triclinic Ba2Se3S in P1; r2SCAN+rVV10 and r2SCAN (remark: signs depend on the cell's orientation); piezo coefficient d21: 0.2 pC/N; piezo coefficient d22: 1.4 pC/N; piezo coefficient d23: -0.6 pC/N; piezo coefficient d24: 3.6 pC/N; piezo coefficient d25: 1.0 pC/N; piezo coefficient d26: -3.0 pC/N